Calculated properties

DFT (r2SCAN) predicts that AlN:P (P63mc, [P] = 1.3×10²¹ cm⁻³, 2.78% of N sites) (regularly spaced neutral dopants, constrained to the pristine r2SCAN cell, no SO coupling) (remark: not checked against measurements; the valence band edge is ill-defined) has a calculated mean energy of the P p in-gap level relative to the valence band maximum of 0.51 eV, a calculated lowest energy of the P-derived p level in the gap, relative to the valence band maximum of 0.17 eV, a calculated phosphorus p gap-level top above the VBM of 0.76 eV, a degree of filling of the phosphorus p level in the forbidden gap of 100 % and a percentage of the P p defect level within the gap projected onto P of 36 %.